{"formula": "double perovskite strontium aluminum tantalate", "sg": "Fm-3m", "xc": "DFT-r2SCAN", "density [g/cm³]": 6.74, "energy above competing phases [meV/atom]": -55, "cohesive energy [eV/atom]": 6.59}
{"formula": "CaYNi", "sg": "Cmcm", "case": "(010) surface", "xc": "RPBE", "adsorption energy of H by RPBE [eV]": -0.46, "adsorption energy of CH3 by RPBE [eV]": 0.49, "adsorption energy of H less that of CH3 by RPBE [eV]": -0.95}